DFT results

Task: estimate the RPBE//rev-vdW-DF2 result for the surface species SiOCH(CH2N(CH3)2)(CH3) on Si-terminated NiSi2(111) (remark: the same calculation in rev-vdW-DF2 missed its lab check).
Answer: formation energy (against CH4(g), NH3(g), H2O(g), SiH4(g) and H2(g)) 5.85 eV